We ran r²SCAN+rVV10 on a slab model of the tetragonal ZrO2 (112) surface (P42/nmc, free-standing, 8 cation layers) (indices for (a, b, c) = (3.6, 3.6, 5.2) Å, substitutional NH on O sites, 3 per 37 Å² on each side) (remark: not checked against measurements) and found that its mean bond length of N bound to 4 cations (inside the film) is 2.17 Å and its mean Bader charge of N bound to 4 cations (inside the film) is -1.68 e.
We ran r²SCAN+rVV10 on the 2-cation-layer free-standing (0001) slab of hexagonal wurtzite AlN (P63mc) (bare, faces named by its polarization as cut) (remark: not checked against measurements; the film left that phase as it relaxed, and what it became depends on the search) and found that its mean cation–N bond length for 4-coordinate N on the positively polarized surface is 1.88 Å and its mean Bader charge of 4-coordinate nitrogen at the positively polarised face is -2.41 e.
When a polar o-phase (Pca21) HfO2 (111) film with 5 layers of metal ions and vacuum on both sides (polar axis along c, N substituted for O on the positive face and F for O on the negative face, 1 of each per 45 Å² cell) is calculated with r²SCAN+rVV10 (remark: not checked against measurements), the mean bond length of N bound to 4 cations (inside the film) is 2.13 Å and the mean Bader charge of N bound to 4 cations (inside the film) is -1.66 e.
We ran r²SCAN+rVV10 on a polar o-phase (Pca21) Hf0.5Zr0.5O2 (101) film with 8 layers of metal ions and vacuum on both sides (polar direction c, Hf/Zr/Hf/Zr plane sequence, each surface loses 1 O and gains as many NH per 37 Å² cell) (remark: not checked against measurements) and found that its mean bond length of N bound to 4 cations (inside the film) is 2.11 Å and its mean Bader charge of N bound to 4 cations (inside the film) is -1.66 e.